r²SCAN gives TaTi4C5 in I4/mmm, #139 (face: (1 1 0), rich: C) a surface energy of the most stable (110) termination in the C-rich limit of 1.71 J m⁻² and a Φ of the (110) surface (lowest-energy termination, C-rich limit) of 4.09 eV.